Calculated properties

## amorphous Al2O3 on amorphous In3GaZn2O8, O atom (bonded to 1 H at 1.00 Å, 2 In at 2.18 to 2.30 Å and 1 Al at 2.23 Å; bonded to the added H and Al; 6.7 Å into the amorphous In3GaZn2O8 from the interface) at Al on In's site with added H (charge +1; 6.9 Å into the amorphous In3GaZn2O8 from the interface) in a stack
HSE06 ΔSCF results
remark: atoms' shifts narrowly missed their lab check; one small model of the interface
ΔBE (O 1s, same atom, with defect minus without): 1.84 eV

## hexagonal La2O3 in P-3m1, Co on La's site, charge +2, spin 3, about Cs symmetry, nucleus: La with 7 O at 2.32 to 2.69 Å, 5.98 Å from the atom with the most spin
r²SCAN on HSE06 geometries results
remark: hardly checked against measurements for such a metal; a lower, rearranged state exists; the isotropic part lacks core polarization
isotropic part of the ¹³⁹La hyperfine tensor: 0.75 MHz
b(¹³⁹La) (A∥ = a_iso + 2b): 5.13 MHz

## bare Ir(111), ordered monolayer of the thiol C12H10S (R-SH → RS* + ½ H2, R = biphenyl-4-yl)
r²SCAN+rVV10 on rev-vdW-DF2 geometries results
remark: not checked against measurements; a thicker slab probably binds a little more strongly; a small difference, which magnifies errors
ΔE per added molecule (3.93 → 4.49 molecules/nm², ΔE < 0 favorable): -1.0 eV
ΔE per added molecule (4.49 → 5.24 molecules/nm², ΔE < 0 favorable): -1.5 eV

## bare AlN(10-10) surface, ordered monolayer of the sulfonic acid C12H26O3S (R-SO3H → RSO3* + H*, R = dodecyl, H* on a surface anion)
rev-vdW-DF2 results
remark: not checked against measurements; a small difference, which magnifies errors
ΔE per added molecule (2.59 → 3.24 molecules/nm², ΔE < 0 favorable): -6.1 eV
ΔE per added molecule (3.24 → 4.32 molecules/nm², ΔE < 0 favorable): -3.4 eV

## a-ZrSiO4, one H2O molecule, at one cell's bottleneck, in a ring of 4 Zr, 2 Si and 6 O atoms, centred 2.03 Å from the nearest atom of the undisturbed glass, closest contact H to O 1.63 Å, at the transition state
r²SCAN+rVV10 results
remark: a learned potential made the glass; for the intact gas, which may also react with the glass; a lower path may be missing
ω_harm of the guest (highest mode, fixed host): 3650 cm⁻¹
2nd highest harmonic frequency of the guest (host atoms fixed): 3470 cm⁻¹
3rd highest harmonic eigenfrequency of the guest with the glass immobilised: 1550 cm⁻¹
4th highest guest harmonic frequency in the frozen-host approximation: 860 cm⁻¹
5th highest guest harmonic frequency in the frozen-host approximation: 720 cm⁻¹
6th highest guest harmonic frequency in the frozen-host approximation: 480 cm⁻¹

## gaseous IrI(CO)3, name: tricarbonyliodoiridium
G0W0@ωB97X-D3(BJ)//ωB97X-D3(BJ) results
remark: not checked against measurements
binding energy of occupied level 1, counted from the highest, with levels of like energy grouped: 8.8 eV
binding energy of occupied level 2, counted from the highest, with levels of like energy grouped: 9.0 eV
binding energy of occupied level 3, counted from the highest, with levels of like energy grouped: 9.0 eV
binding energy of occupied level 4, counted from the highest, with levels of like energy grouped: 10.3 eV
binding energy of occupied level 5, counted from the highest, with levels of like energy grouped: 10.5 eV
binding energy of occupied level 6, counted from the highest, with levels of like energy grouped: 10.7 eV

## gaseous GaI2, name: gallium diiodide
binary-encounter-Bethe (BEB) theory on G0W0 levels//ωB97X-D3(BJ) results
remark: not checked against measurements
electron energy at which the ionization cross section peaks: 54 eV

## amorphous InGaO_x (In/Ga = 1/5), O vacancy with one H 3.9 Å away (charge 0; as H on metal; the missing O was bonded to 1 In and 2 Ga; the metals nearest to the vacant site are Ga at 1.8 Å, In at 1.8 Å, Ga at 2.3 Å, In at 3.3 Å and Ga at 3.5 Å)
DFT (r2SCAN) results
remark: not checked against measurements; a learned potential made the glass; this form is never the stable one in HSE06
RMS field spread σ_B of the whole In, Ga and H EPR hyperfine pattern about its center of gravity: 283.4 mT
rms EPR linewidth ΔB_rms (whole pattern, In, Ga and H hyperfine structure, top-contributing nucleus left out): 18.4 mT
spin participation ratio (as a fraction of a cell of about 180 atoms): 0.046

## amorphous In-Ga-Zn oxide (In:Ga:Zn = 1:3:2), O atom (bonded to 2 Ga and 1 Zn; 2.49 Å from the defect) at an O vacancy (charge +2; the missing O was bonded to 2 Ga and 1 Zn; nearest metals Ga at 2.0 Å, Zn at 2.2 Å, Ga at 2.2 Å, Ga at 2.9 Å and Ga at 2.9 Å)
LAK on r²SCAN geometries results
remark: such values missed their lab check; a learned potential made the glass; the sign means little, as η is near 1
¹⁷O quadrupolar coupling constant C_Q: 4.72 MHz

## initially clean Cu(111) with 9.1 F atoms added per nm², recoil ejection of Cu from the surface, kick along the outward normal to Cu, 9 Cu-Cu and 2 Cu-F bonds to the surface, 1.33 Å below the highest atom, 0.66 nm² cell at 0 K, one trajectory at 5.908 eV recoil
r²SCAN molecular dynamics results
remark: may be off, as the trajectory didn't conserve energy well
pull-back force on Cu at 112.27 fs: 1.08 eV/Å
pull-back force on Cu at 135.15 fs: 0.94 eV/Å
pull-back force on Cu at 167.84 fs: 0.42 eV/Å

## zinc oxide (ZnO), Pb_{Zn}, charge +1, spin 1/2, about C3v symmetry, nucleus: Zn with 4 O at 1.94 to 2.00 Å, 3.34 Å from the atom with the most spin, mean of 6 alike
hybrid DFT (HSE06) results
eQV_zz/h (⁶⁷Zn): 9.54 MHz
quadrupolar asymmetry parameter η_Q: 0.68
∫(ρ↑ − ρ↓) dV over the atom's Voronoi cell: 0.002 electrons

## additional N atom in a-W36Si14N50, mean of per-cell values, equilibrium occupation probability of 0.5 for the minimum-energy site, ideal gaseous N2
DFT (r2SCAN) results
remark: not checked against measurements; the glass itself settled at a site, which makes this unsure; a learned potential made the glass
log₁₀(P_gas/1 bar) at T = 25 °C: -43.2
log₁₀(P_gas/1 bar) at T = 100 °C: -32.6
log₁₀(P_gas/1 bar) at T = 400 °C: -14.0

## β-Si3N4(0001) with 6.0 NH2 and 6.0 NH per nm², band of the N-H stretch of weakly hydrogen-bonded NH2 bonded to Hf and Si (the higher in wavenumber of 2 such; one mode per cell) at the reacting site after the step N-H* + HfBr4 → N-HfBr3* + HBr, 1.5 nm² cell
DFT (PBEsol) results
remark: not checked against measurements; the product may have lower forms; rough, from few k-points
infrared intensity per cell, sum of the two in-plane polarizations: 220 km/mol

## reconstructed α-cristobalite SiO2(101) bearing NH2, after adsorption of 3.7 HCl/nm², simulation cell with a 1.63 nm² cross-section parallel to the surface
r²SCAN+rVV10 results
remark: the surface is metastable, as it has a lower form
⟨q_Bader⟩ before modification, surface N sites taking up 2 added H: -1.61 e
post-modification mean Bader charge of surface N bound to 2 added H: -1.12 e

## aqueous reaction H3PO4 + [SiF3(OAl(OH)3)]⁻ → SiF3(OP(O)(OH)2) + [Al(OH)4]⁻, non-ionized species at 1 mol·L⁻¹ in pure water, solvent not modeled explicitly
LC-ωPBE-D3(BJ)/SMD//B3LYP-D4 results
remark: checked against only a few measurements
change in Gibbs energy on reaction at 25 °C: 65.9 kJ mol⁻¹

## amorphous In-Ga-Zn oxide (In:Ga:Zn = 1:3:6), O atom (bonded to 1 In, 1 Ga and 1 Zn; 2.88 Å from the defect) at an O vacancy holding two H (charge 0; as two H on metals; the missing O was bonded to 2 Ga and 1 Zn; nearest metals Ga at 1.8 Å, Ga at 1.9 Å, Zn at 2.5 Å, Ga at 2.6 Å and Zn at 3.2 Å)
DFT (r2SCAN) results
remark: such values missed their lab check; a learned potential made the glass
¹⁷O quadrupolar coupling constant C_Q: 4.69 MHz
η_Q: 0.39

## Si(100)-(2×1), with one H on each dimer atom, etch step (*Si)2(*SiH)Si• + CF4(g) → (*Si)2(*SiH)SiF + CF3(g) (the dangling bond taking F from CF4), 1.18 nm² cell
transition-state theory on r²SCAN+rVV10 results
remark: this method missed its lab check on barriers; semilocal DFT tends to lower or remove radicals' barriers
log10 of the reaction rate per free site in s⁻¹ from the gas phase at 1 Torr and 25 °C: -16.0
log10 of the reaction rate per free site in s⁻¹ from the gas phase at 1 Torr and 250 °C: -7.6
log10 of the reaction rate per free site in s⁻¹ from the gas phase at 1 Torr and 600 °C: -2.9
common logarithm of the rate coefficient in s⁻¹ for crossing the barrier from the adsorbed state at 25 °C: -8.6
common logarithm of the rate coefficient in s⁻¹ for crossing the barrier from the adsorbed state at 250 °C: 0.6

## O vacancy next to 2 substitutional Y on 2 Hf sites near the amorphous SiO2/monoclinic HfO2(001) interface, z = 0.2 Å into m-HfO2, with z = 0 at interface 1
DFT (r2SCAN) results
remark: one site in one model; the defect moves or rebonds away from this site; the same calculation in HSE06 missed its lab check
(0/-2) charge transition level above the VBM of monoclinic HfO2: 4.42 eV

## Cl atom elimination from TaCl5(OH2) upon gas-phase electron capture to leave the TaCl4(OH2)⁻ anion
CCSD(T)//ωB97X-D3(BJ) results
remark: not checked against measurements
0 K thermochemical threshold energy: 1.99 eV

## bixbyite-structured Y2O3 (111) surface without adsorbates, etch step *Y + *OH + HF(g) → *Y-F + H2O(g) (HF turning OH into H2O; once the site has reacted with 1 HF), computational cell spanning 1.94 nm² in the surface plane
transition-state theory on HSE06-D3(BJ)//r²SCAN+rVV10 results
remark: not checked against measurements; a higher saddle may lie on the way; the barrier may be largely the molecule's release from another site
log10 of the reaction rate per free site in s⁻¹ from the gas phase at 1 Torr and 600 °C: 3.4
common logarithm of the rate coefficient in s⁻¹ for crossing the barrier from the adsorbed state at 25 °C: -5.2
common logarithm of the rate coefficient in s⁻¹ for crossing the barrier from the adsorbed state at 250 °C: 2.7
common logarithm of the rate coefficient in s⁻¹ for crossing the barrier from the adsorbed state at 600 °C: 6.9

## InAl3P4 (indium aluminum phosphide) in P-43m, Mo_{i}, ordered alloy, under the most favorable growth conditions for the defect, Δμ_Mo = -0.66 eV relative to the elemental phase
r²SCAN with HSE06 band edges results
remark: a lower state may be missing; not checked against measurements
defect formation energy at the valence band maximum (q = +2): 1.90 eV
defect formation energy at the valence band maximum (q = +1): 2.57 eV
defect formation energy at the valence band maximum (q = 0): 3.83 eV
formation energy with the Fermi level at midgap: 3.77 eV

## amorphous InZnO_x (In/Zn = 5/1), 11 non-hydroxyl O atoms (those within 4 Å of the defect) at interstitial H (charge +1; as a hydroxyl; nearest metals In at 2.6 Å, In at 2.8 Å, In at 2.9 Å, In at 2.9 Å and In at 3.1 Å)
DFT (r2SCAN) results
remark: not checked against measurements; a learned potential made the glass; without the cell's charged background, about 0.2 eV higher per unit of positive charge
site-averaged initial-state O 1s CLBE shift relative to the same sites without the defect: 0.03 eV

## cubic diamond (carbon), Pd_{C}, most stable configuration of each charge state
DFT (r2SCAN) results
lowest principal value of the elastic dipole tensor for q = +1, E_F = E_VBM (positive = expansive): 30.5 eV
second-largest principal value of the elastic dipole tensor P_ij at q = +1 with the Fermi level at the valence band edge (positive sign for expansion): 30.5 eV
largest principal elastic dipole component, q = +1, Fermi level referenced to and set at the VBM (positive sign for lattice dilation): 44.0 eV

## an extra Re atom in amorphous Ru80P20, relaxed from the largest voids, mean over sites
DFT (r2SCAN) results
remark: a learned potential made the glass
Bader charge of Re at the saddle point of the lowest-barrier hop: 0.46 e
Bader atomic volume of Re at the saddle point of the lowest-barrier jump: 14.2 Å3
magnetic moment of Re at the saddle point of the lowest-barrier hop: 0 Bohr magnetons
nearest-neighbour distance of Re at the saddle point of the lowest-barrier hop: 2.38 Å

## AlN:Se (P63mc, [Se] = 3.0×10²¹ cm⁻³, 6.25% of N sites), periodically doped with neutral impurities, r2SCAN cell parameters from before doping, excluding SOC
HSE06 on r²SCAN geometries results
remark: not checked against measurements
theoretical host E_g without dopants: 5.584 eV

## Sn migration along the Σ9 (221)[1-10] symmetrical tilt grain boundary in fcc Rh
RPBE results
remark: the same calculation in r2SCAN missed its lab check
total activation energy for diffusion along [1-10]: 1.84 eV
total activation energy for diffusion along [11-4]: 2.13 eV
change in diffusion activation energy from bulk to boundary (direction of lowest activation energy): -1.33 eV
activation energy in the easiest direction minus the bulk value, plus the segregation energy: -1.57 eV

## hafnium carbide (HfC) in Fm-3m, tensile axis ∥ [110], all other σ_ij = 0
DFT (r2SCAN) results
remark: past the first instability in r2SCAN
transverse strain ε_⊥ orthogonal to [001] and the load under an applied tensile strain of 32.5%: -3.6 %
transverse strain ε_⊥ orthogonal to [001] and the load under an applied tensile strain of 35%: -4.4 %

## AlGaSeTe2 monolayer of the α-In2Se3 structure type, stacked Te-Al-Se-Ga-Te upward from the bottom, the polar form is the one with its fourfold metal below, in a form with one metal between sixfold and fourfold, on the polar form's lattice
DFT-LDA results
remark: not checked against measurements; the gap closes away from the polar form, so it's sensitive to the k-mesh; the polar form is unstable
ΔE_tot w.r.t. the polar polymorph: 27.03 meV per 5-atom cell

## gas-phase ligand exchange between Sb(N(CH3)2)3 and BH3 yielding SbH(N(CH3)2)2 and BH2N(CH3)2
ωB97X-D3(BJ) results
S(products) − S(reactants) at 298 K and 1 bar: 20.2 J/(mol K)
reaction zero-point energy change ΔE_ZPE: 10.3 kJ mol⁻¹

## amorphous multicomponent oxide with In, Ga and Zn cations in a mole ratio of 2:1:2, O atom (bonded to 1 In, 1 Ga and 1 Zn; 2.67 Å from the defect) at interstitial H (charge -1; as H on metal; nearest metals In at 1.8 Å, In at 2.2 Å, Ga at 2.7 Å, Zn at 2.8 Å and Ga at 2.9 Å)
HSE06 on r²SCAN geometries results
remark: such values missed their lab check; a learned potential made the glass; usually not the lowest form at this charge
¹⁷O quadrupolar coupling constant C_Q: 4.30 MHz

## gallium arsenide (GaAs), Ir_{Ga}, charge +1, spin 1/2, about C3v symmetry, nucleus: Ga with 4 As at 2.44 to 2.48 Å, 4.08 Å from the atom with the most spin, mean of 3 alike
hybrid DFT (HSE06) results
remark: sensitive to the k-mesh; rough, as it's sensitive to the k-mesh; the isotropic part lacks core polarization
isotropic hf interaction constant a of ⁶⁹Ga: 129 MHz
Ga-69 dipolar hyperfine constant A_dip (A∥ = A_iso + 2A_dip): 9.11 MHz

## monoclinic ZrO2 in P21/c, Hf on Zr's site next to Mg on Zr's site, charge -2
DFT (r2SCAN) results
remark: such values missed their lab check
initial-state ΔBE(O 1s) vs. defect-free crystal (single atom at r = 3.0 Å from defect center): -0.30 eV
initial-state ΔBE(O 1s) vs. defect-free crystal (single atom at r = 3.2 Å from defect center): -0.79 eV
O 1s binding energy shift from the defect-free crystal in the initial-state approximation, for one atom 3.3 Å from the defect centre (lower value of 2 site types at this distance): -0.82 eV
O 1s BE shift vs. defect-free bulk in the initial-state approximation (single atom 3.3 Å from the defect centre, higher-valued of 2 environments at this distance): -0.34 eV
initial-state ΔBE(O 1s) vs. defect-free crystal (single atom at r = 3.5 Å from defect center): -0.84 eV
initial-state ΔBE(O 1s) vs. defect-free crystal (single atom at r = 3.6 Å from defect center): -0.36 eV